First-principles data

ε-Cu3Sn (Pmmn, #59) by MACE-MPA-0 (machine-learned potential) => energy of formation 0.00 eV/atom; vs experiment: formation enthalpy = -0.085 eV/atom (orthorhombic Cu3Ti type)
BiSb3Se4Te2 (Pm, #6), +1.6% biaxial strain parallel to (001) by HSE06@PBE => theoretical smallest direct gap 0.565 eV